Task: estimate the r²SCAN result for the (010) surface of LiBO2 (Pca21).
Answer: surface energy per unit area 0.8 J/m2

Task: estimate the r2SCAN+rVV10 result for VSnAs2 (P-1).
Answer: V/N 20 A^3/atom